[r2SCAN] Rh2Zn2Ge (space group P4/mbm): interband ε2 (0.5 eV) = 36, interband ε2 (0.75 eV) = 19, interband ε2 (1 eV) = 13, interband ε2 (1.25 eV) = 7.6, interband ε2 (1.5 eV) = 8.3, interband ε2 (2 eV) = 13
[r2SCAN] Ti5PtZn2 (space group I4/mmm): interband ε2 (0.5 eV) = 90, interband ε2 (0.75 eV) = 57, interband ε2 (1 eV) = 49, interband ε2 (1.25 eV) = 36, interband ε2 (1.5 eV) = 25, interband ε2 (2 eV) = 17
[r2SCAN] NiIn4 (space group Im-3m): interband ε2 (0.5 eV) = 53, interband ε2 (0.75 eV) = 40, interband ε2 (1 eV) = 23, interband ε2 (1.25 eV) = 17, interband ε2 (1.5 eV) = 16, interband ε2 (2 eV) = 13
[r2SCAN] CaY4Se5 (space group R-3m): interband ε2 (0.5 eV) = 32, interband ε2 (0.75 eV) = 16, interband ε2 (1 eV) = 31, interband ε2 (1.25 eV) = 10, interband ε2 (1.5 eV) = 5.3, interband ε2 (2 eV) = 1.9
[r2SCAN] Sc2HfIr3 (space group Cmmm): interband ε2 (3 eV) = 12, interband ε2 (5 eV) = 17
[r2SCAN] Mg3Cu8Ga (space group R3m): interband ε2 (0.5 eV) = 154, interband ε2 (0.75 eV) = 47, interband ε2 (1 eV) = 17, interband ε2 (1.25 eV) = 9.5, interband ε2 (1.5 eV) = 7.7, interband ε2 (2 eV) = 15
[r2SCAN] AgAl2 (space group P-3m1): interband ε2 (3 eV) = 12, interband ε2 (5 eV) = 2.4
[r2SCAN] Ca2Au5Si2 (space group P4/mmm): interband ε2 (3 eV) = 10, interband ε2 (5 eV) = 5.1
[r2SCAN] MoNi2Pd (space group Pmmm): interband ε2 (0.5 eV) = 59, interband ε2 (0.75 eV) = 49, interband ε2 (1 eV) = 53, interband ε2 (1.25 eV) = 51, interband ε2 (1.5 eV) = 42, interband ε2 (2 eV) = 37
[r2SCAN] Gd4C2Br3 (space group Pnma): interband ε2 (0.5 eV) = 6.0, interband ε2 (0.75 eV) = 1.8, interband ε2 (1 eV) = 2.3, interband ε2 (1.25 eV) = 2.0, interband ε2 (1.5 eV) = 2.3, interband ε2 (2 eV) = 4.0
[r2SCAN] Ti4CN3 (space group P2/c): interband ε2 (3 eV) = 6.2, interband ε2 (5 eV) = 9.4
[r2SCAN] La2CuGa7 (space group P4mm): interband ε2 (0.5 eV) = 77, interband ε2 (0.75 eV) = 59, interband ε2 (1 eV) = 46, interband ε2 (1.25 eV) = 37, interband ε2 (1.5 eV) = 32, interband ε2 (2 eV) = 28
[r2SCAN] Sc3GaCN (space group P-3m1): interband ε2 (0.5 eV) = 53, interband ε2 (0.75 eV) = 23, interband ε2 (1 eV) = 14, interband ε2 (1.25 eV) = 14, interband ε2 (1.5 eV) = 12, interband ε2 (2 eV) = 13
[r2SCAN] Zr2MnGa (space group P4/mmm): interband ε2 (0.5 eV) = 38, interband ε2 (0.75 eV) = 57, interband ε2 (1 eV) = 49, interband ε2 (1.25 eV) = 47, interband ε2 (1.5 eV) = 30, interband ε2 (2 eV) = 20
[r2SCAN] Fe5Zn2Ga (space group I4/mmm): interband ε2 (3 eV) = 11, interband ε2 (5 eV) = 7.4
[r2SCAN] Fe2VAl (space group P4/mmm): interband ε2 (0.5 eV) = 24, interband ε2 (0.75 eV) = 14, interband ε2 (1 eV) = 17, interband ε2 (1.25 eV) = 18, interband ε2 (1.5 eV) = 28, interband ε2 (2 eV) = 38
[r2SCAN] Fe3Co4Zn (space group P4/mmm): interband ε2 (3 eV) = 20, interband ε2 (5 eV) = 4.8
[r2SCAN] Li2Mg3Au2Cd (space group P-4m2): interband ε2 (3 eV) = 9.9, interband ε2 (5 eV) = 3.8
[r2SCAN] Ti2AgZn3 (space group P4/mmm): interband ε2 (3 eV) = 13, interband ε2 (5 eV) = 9.6
[r2SCAN] SrPdAl (space group P4/nmm): interband ε2 (3 eV) = 4.9, interband ε2 (5 eV) = 3.3
[r2SCAN] Sc2Ir6P (space group Fm-3m): interband ε2 (3 eV) = 20, interband ε2 (5 eV) = 10
[r2SCAN+rVV10] RbPdTe (space group C2/m): interband ε2 (3 eV) = 3.3, interband ε2 (5 eV) = 6.2
[r2SCAN] Nb4WSi3 (space group I4/mcm): interband ε2 (0.5 eV) = 65, interband ε2 (0.75 eV) = 47, interband ε2 (1 eV) = 41, interband ε2 (1.25 eV) = 31, interband ε2 (1.5 eV) = 33, interband ε2 (2 eV) = 25
[r2SCAN] Zr3Ti4 (space group P6_3/m): interband ε2 (0.5 eV) = 68, interband ε2 (0.75 eV) = 65, interband ε2 (1 eV) = 52, interband ε2 (1.25 eV) = 43, interband ε2 (1.5 eV) = 34, interband ε2 (2 eV) = 28
[r2SCAN] A15 Nb3Os: interband ε2 (3 eV) = 20, interband ε2 (5 eV) = 15
[r2SCAN] La2Zn6Ge3 (space group P-62m): interband ε2 (3 eV) = 21, interband ε2 (5 eV) = 8.8
[r2SCAN] Hf2TiNbC4 (space group P2/m): interband ε2 (0.5 eV) = 9.5, interband ε2 (0.75 eV) = 7.1, interband ε2 (1 eV) = 6.7, interband ε2 (1.25 eV) = 6.7, interband ε2 (1.5 eV) = 6.8, interband ε2 (2 eV) = 11
[r2SCAN] Ca4MgAg3 (space group P4/mmm): interband ε2 (3 eV) = 4.8, interband ε2 (5 eV) = 2.8
[r2SCAN] YPt4Ga2Al (space group R-3m): interband ε2 (0.5 eV) = 36, interband ε2 (0.75 eV) = 62, interband ε2 (1 eV) = 61, interband ε2 (1.25 eV) = 34, interband ε2 (1.5 eV) = 25, interband ε2 (2 eV) = 18
[r2SCAN] Ba2Mg2Zn3 (space group C2/m): interband ε2 (0.5 eV) = 77, interband ε2 (0.75 eV) = 69, interband ε2 (1 eV) = 44, interband ε2 (1.25 eV) = 30, interband ε2 (1.5 eV) = 23, interband ε2 (2 eV) = 17
[r2SCAN] Th7Pb (space group Fm-3m): interband ε2 (3 eV) = 13, interband ε2 (5 eV) = 7.5
[r2SCAN] BaMgPt2Zn (space group I-4m2): interband ε2 (0.5 eV) = 74, interband ε2 (0.75 eV) = 52, interband ε2 (1 eV) = 32, interband ε2 (1.25 eV) = 23, interband ε2 (1.5 eV) = 14, interband ε2 (2 eV) = 13